When Na2TaNbO6 [P21/c] is calculated with r2SCAN meta-GGA, the enthalpy of formation is -2.82 eV/atom.
We ran r2SCAN meta-GGA on CaNbO3(OH) [P21] and found that its enthalpy of formation is -2.71 eV/atom.
We ran r2SCAN meta-GGA on Ag5Au3S4 [R-3m] and found that its enthalpy of formation is -0.15 eV/atom.
We ran r²SCAN+rVV10 on RbTaOCl4 [P4] and found that its enthalpy of formation is -2.17 eV/atom.
When Ru3OsSi4 [Im-3m] is calculated with r2SCAN meta-GGA, the enthalpy of formation is -0.57 eV/atom.
We ran DFT-LDA on LiCa [Pm-3m] and found that its enthalpy of formation is 0.02 eV/atom.
We ran r2SCAN meta-GGA on LaAu2Si2 [I4/mmm] and found that its enthalpy of formation is -0.69 eV/atom.
When Ag2TeI6 [P-31m] is calculated with r²SCAN+D4, the enthalpy of formation is -0.20 eV/atom.
When Ir4GeP [P4/mmm] is calculated with r2SCAN meta-GGA, the enthalpy of formation is -0.27 eV/atom.
We ran r²SCAN+rVV10 on CsLuBeTe3 [Cmcm] and found that its enthalpy of formation is -1.20 eV/atom.
We ran r²SCAN+rVV10 on BiPtBr [P4/nmm] and found that its enthalpy of formation is -0.41 eV/atom.
When Li3BaCd2P3 [R3m] is calculated with r²SCAN+rVV10, the enthalpy of formation is -0.77 eV/atom.
We ran DFT-LDA on Y8C3I9 [C2/m] and found that its enthalpy of formation is -1.15 eV/atom.
When Cu3MgS8 [P2/m] is calculated with r2SCAN meta-GGA, the enthalpy of formation is -0.38 eV/atom.
When D019 Mg3Sn is calculated with r2SCAN meta-GGA, the enthalpy of formation is -0.11 eV/atom.
We ran r²SCAN+rVV10 on Pt3ZrTi2S12 [P-31m] and found that its enthalpy of formation is -1.02 eV/atom.